{"formula": "self-supporting (101)-cut sheet of tetragonal anatase (I41/amd) TiO2 made up of 6 layers of cations", "case": "2×1 cell, bare, 2 Gd on Ti sites and 1 O vacancy per 39 Å² cell, dopants in the outermost cation layer", "xc": "r2SCAN+rVV10", "remark": "not checked against measurements", "solution energy (taking up bixbyite Gd2O3 and giving off rutile TiO2) [eV per Gd]": 0.582, "dopant-induced shift in the vacuum-level step ΔE_vac (dopant side minus far side) [eV]": -1.33}
{"formula": "unsupported 6-cation-layer Hf0.5Zr0.5O2 (111) slab cleaved from the monoclinic P21/c phase", "case": "Gd-doped on Hf sites, 2 Gd and 1 O vacancy per 49 Å² cell, Hf and Zr alternating by plane, bare, dopants in the outermost cation layer", "xc": "LDA on r2SCAN+rVV10 geometries", "remark": "not checked against measurements", "dopant solution energy (bixbyite Gd2O3 consumed, monoclinic HfO2 formed) [eV per Gd]": -0.391, "dopant-induced shift in the vacuum-level step ΔE_vac (dopant side minus far side) [eV]": -0.34}